compound & space group & theory & calculated smallest valence-to-conduction band gap at the same k-point [eV] \\
\hline
BaMgPF & P4/nmm & rev-vdW-DF2 & 1.994 \\